First-principles data

[r2SCAN] orthorhombic ordered Ba0.625Sr0.125Ca0.25 (Pmc2_1): electronic density of states at the Fermi level N(EF) = 0.44 per eV per atom
[r2SCAN] orthorhombic Sc4GaGeN (Cmcm): electronic density of states at the Fermi level N(EF) = 0.11 per eV per atom
[r2SCAN] tetragonal Zr5Mn4Cu (P4/mmm): electronic density of states at the Fermi level N(EF) = 0.76 per eV per atom
[r2SCAN] TiWTc (Cmcm): electronic density of states at the Fermi level N(EF) = 0.41 per eV per atom